PBE0-D3(BJ) predicts that gaseous La(SiH3)Cl2 has a dipole moment μ of 4.92 D, a highest occupied molecular orbital (HOMO) energy of -6.45 eV, a calculated HOMO-LUMO separation of 3.92 eV, a zero-point vibrational energy (ZPVE) of 63.9 kJ/mol, a S°_298 of 399 J/(mol K) and an ω of the strongest IR band (harmonic) of 836 cm⁻¹. r²SCAN+rVV10 with PBEsol's Born charges and ε∞ gives LaScO₃ crystallized in a perovskite lattice (single-domain (001) film, 0% biaxial epitaxial strain, Pnma, apc ≤ bpc, at 0 K and constant strain) (remark: not checked against measurements) a smallest principal component of the static permittivity tensor of 28.7, a middle eigenvalue of ε_static of 30.1 and a maximum principal static relative permittivity of 30.5. ωB97M-V//ωB97X-D3(BJ) predicts that gaseous SeI3 (name: selenium triiodide) has a proportion of I 5p character in the vertically ionised molecular orbital of 66 %, a proportion of Se 4p character in the vertically ionised molecular orbital of 27 %, a proportion of Se 4s character in the vertically ionised molecular orbital of 5 % and an rms radius of the orbital vacated by ionization without geometry relaxation of 2.6 angstrom. HSE06 ΔSCF on r²SCAN+rVV10 geometries predicts that a surface Hf atom (bonded to 6 O, and to N of the adsorbate; 1.9 Å below the adsorbate-free surface's top heavy atom) beside intact adsorbed NF3 on HfO₂(1̄11) (monoclinic, hydroxylated, 2.3 terminal OH nm⁻² + 2.3 bridging OH nm⁻²) (adsorbate coverage of 0.76 per nm²) (remark: its lab check passed, but had no case like this; at best metastable, as a reacted form is lower; less sure for a transition metal in a compound) has a Hf 4f7/2 CLS relative to the substrate component of 0.21 eV. r²SCAN+rVV10 on rescaled r²SCAN geometries gives interstitial Cl in Ru in P63/mmc (under 1 bar of Cl2, if no compound forms) (remark: not checked against measurements; the small cell strains the interstitial, raising its energy) a base-10 logarithm of the solid solubility of chlorine at 100 °C in atoms per matrix atom of -96.7, a base-10 logarithm of the solid solubility of chlorine at 400 °C in atoms per matrix atom of -55.8 and a base-10 logarithm of the solid solubility of chlorine at 800 °C in atoms per matrix atom of -36.8. harmonic transition-state theory on rev-vdW-DF2 gives the reaction Ti(CH3)I3* + H* → TiI3* + CH4* on Al-terminated γ-TiAl(110) (remark: this method missed its lab check on barriers) a log10 k_fwd (s⁻¹ per site, unit coverages) at 200 °C of -2.7, a log10 k_fwd (s⁻¹ per site, unit coverages) at 300 °C of 0.1, a log10 k_fwd (s⁻¹ per site, unit coverages) at 400 °C of 2.1 and a 300 °C reverse rate constant per site at unit coverages, log10(k/s⁻¹) of -2.3. rev-vdW-DF2//r²SCAN+rVV10 predicts that the reaction [C4H9S]* + Hf(NMe2)4 → NMe2* + [C4H9S]Hf(NMe2)3 (Hf(NMe2)4 = tetrakis(dimethylamido)hafnium) at a full inhibitor layer of butanethiol (bound by BuSH → C4H9S* + ½ H2; 5.9 per nm²), less one molecule per cell, on pristine Mo(110) (supercell area of 1.54 nm²) (remark: not checked against measurements; from a constrained structure, not a true saddle) has an apparent activation energy relative to the separated reactants of 5.11 eV and an activation barrier from the adsorbed state of 5.62 eV. LAK predicts that C40 TaSi2 in P6222 (r2SCAN structure) has a G/A (ballistic) across (0001) of 0.340 ×10¹⁵ S/m², a G/A (ballistic) across (101̄0) of 0.366 ×10¹⁵ S/m², a G/A (ballistic) across (112̄0) of 0.385 ×10¹⁵ S/m² and a G/A (ballistic) across (101̄1) of 0.391 ×10¹⁵ S/m². B2GP-PLYP-D3(BJ)//ωB97X-D3(BJ) gives SnCl(NH₂) → Sn(NH₂) + Cl (gas phase) (remark: not checked against measurements) a dissociation energy at 0 K of 4.08 eV. r²SCAN+rVV10 gives OH-terminated a-InGaZnO₄ with 6.9 HF/nm² adsorbed (rearranged structure) (cell area 1.16 nm²) (remark: a rebuilt layer, which a real surface needn't reach; one patch of a glass that a learned potential made) a vacuum level shift relative to the unmodified surface, referenced to the electrostatic potential deep in the slab of 0.47 eV. a collision-limit estimate on PBE0-D3(BJ) predicts that the gas-phase reaction SnCl2(OMe2) → SnCl2 + Me2O (remark: not checked against measurements) has a log10 of the upper-bound first-order rate constant (s⁻¹) in the high-pressure limit at 200 °C of 10.2, a log10 of the upper-bound first-order rate constant (s⁻¹) in the high-pressure limit at 300 °C of 11.5 and a log10 of the upper-bound first-order rate constant (s⁻¹) in the high-pressure limit at 400 °C of 12.3. ωB97M-V//PBE0-D3(BJ) gives the gas-phase reaction MoOF4 + SiH4 → Mo(O)HF3 + SiH3F (remark: not checked against measurements) a HTS − ΣH(separated reactants) at 298 K, one step of 93.7 kJ/mol, a ΔG‡ (298 K, 1 bar), one step, relative to separated reactants of 134 kJ/mol, a ΔG‡ (500 K, 1 bar), one step, relative to separated reactants of 162 kJ/mol and a ΔG‡ (700 K, 1 bar), one step, relative to separated reactants of 190 kJ/mol. r²SCAN-D4//ωB97X-D3(BJ) gives SiClBrI⁻ formation by electron attachment to gas-phase SiClBrI₂ with loss of a neutral iodine atom (remark: not checked against measurements) a thermodynamic threshold (T = 0 K) of -0.10 eV. PBE0-D3(BJ)//ωB97X-D3(BJ) gives the CF₃CCHF + H dissociation channel of the isolated CF₃CH=CHF molecule (parent molecule: (E)-1,3,3,3-tetrafluoropropene) (remark: not checked against measurements) a dissociation energy at 0 K of 4.83 eV. r2SCAN meta-GGA gives wz-GaN with Sc on 33.3% of all cation sites, ordered into alternate cation layers along c (Ga₃₂Sc₁₆N₄₈ cell at its equilibrium lattice parameters) (remark: the same calculation in r2SCAN+rVV10 missed its lab check) an optical dielectric constant normal to the c-axis of 5.86 and a high-frequency dielectric constant parallel to the c axis of 5.82. rev-vdW-DF2//r²SCAN+rVV10 gives the reaction SnCl4(g) → SnCl3* + Cl* (dissociative adsorption) at two neighbouring atoms of a step's edge (bare Si and bare Si) on Si(001)-(2×1):H surface with SB steps of the nonrebonded type, bare only at the reaction site (surface supercell of 4.73 nm²) (remark: not checked against measurements) a reaction energy for the lowest-energy site found, from separated reactants to product of -3.08 eV. r²SCAN+rVV10 predicts that a C atom (in C4H12N, which has no bond to the surface; bonded to 3 H and C; 2.6 Å above the adsorbate-free surface's top heavy atom) of reacted HNEt2 (turned into C4H12N (with H from the slab, with no bond to the surface)) on non-crystalline SiO₂ carrying 4.1 OH per nm² of surface (adsorbate coverage of 0.69 per nm²) (remark: one small patch, and a learned potential made the glass; the surface is metastable, as it has a lower form; other products may be lower) has a C-H bond distance of 1.09 angstrom and a length of the C–C bond of 1.51 angstrom. r²SCAN+rVV10 predicts that Hf-doped wurtzite Al₀.₆₇Sc₀.₃₃N with Hf on 18.8% of cation sites and charge-compensating vacancies on 6.25% of cation sites (cell and ions relaxed to zero stress, one Al₂₀Sc₁₆Hf₉N₄₈ SQS cell, single ferroelectric domain) (remark: not checked against measurements) has an e33 of 5.17 C/m2, an e31 of -0.91 C/m2, an e15 of -0.04 C/m2 and a thin-film piezoelectric stress constant e31,f (clamped) of -6.39 C/m2. DD-PBE0 predicts that N-doped amorphous In-Zn-O (one N_O, In:Zn = 1:1) (site: O, original coordination: 2 Zn (1.87, 1.95 Å) + 1 In (2.03 Å), Fermi level: CBM, reference states: ½N₂ and ½O₂) (remark: a learned potential made the glass; not checked against measurements, and a related check on crystals missed; a single hole may be bound too weakly; one site in one model) has an E^f (q = 0) of 4.41 eV. DFT (PBEsol) predicts that a 3-atom Ta cluster on bare TiN(111), ending in Ti (lowest flat-lying form) (remark: includes a change of the slab's own moment; the slab's magnetism may be an artefact) has a shortest Ta-Ta distance in the cluster of 2.65 angstrom, a shortest bond length to surface Ti of 2.60 angstrom, a cluster charge by Bader (QTAIM) partitioning of -1.51 e, a Σm_Hirshfeld over the cluster atoms (spin only) of 0.0 μB and a cluster/support interaction energy with the isolated cluster kept at its adsorbed geometry (positive for attraction) of 12.28 eV. B2GP-PLYP-D3(BJ)//ωB97X-D3(BJ) gives gas-phase dissociative attachment (e + Ga(SH)₃ → SH⁻ + Ga(SH)₂) (remark: not checked against measurements) a thermodynamic threshold (T = 0 K) of 1.26 eV. PBEsol on HSE06 geometries predicts that the model's 3 O atoms bonded to two Hf and one Si in the amorphous SiO2 on the channel's upper face in a stack of HfO₂/SiO₂ gate stack on Si₀.₇₅Ge₀.₂₅(001) biaxially strained to Si (remark: atoms' shifts narrowly missed their lab check; one small model of the interface; the alloy is an ordered stand-in) has an average initial-state O 1s XPS shift from the mean binding energy inside the amorphous SiO₂ on the top side of the channel of 0.11 eV, a lowest O 1s binding energy shift in the initial-state approximation with respect to the average line position within the amorphous SiO₂ on top of the channel of -0.08 eV and a maximum initial-state contribution to the O 1s chemical shift with respect to the interior average of the amorphous SiO₂ on the channel's upper surface of 0.38 eV. r²SCAN+rVV10 gives polar Pca2₁ HfO₂ containing Be on 3.12% of cation sites together with compensating O-site vacancies on 1.56% of O sites ((001) growth plane, +2% biaxial strain, disorder represented by a single quasi-random Hf₃₁BeO₆₃ supercell) an average Bader charge of Be of 1.76 e, an average Bader charge of Hf of 2.73 e and an average Bader charge of O of -1.37 e. DD-r²SCAN gives a beryllium-for-silicon substitution (Be_{Si}) in 4H-SiC (ground-state structure at each charge state q) (remark: not checked against measurements) a lowest eigenvalue of the elastic dipole tensor in charge state -2, with the Fermi level at the VBM (positive for lattice expansion) of -3.2 eV, an intermediate principal double-force moment of the defect (elastic dipole, positive = expansive), charge -2, Fermi level at the top of the valence band of -3.2 eV and a maximum eigenvalue of the elastic dipole tensor Pij for q = -2 and EF = E_VBM (positive = expansive) of 4.9 eV.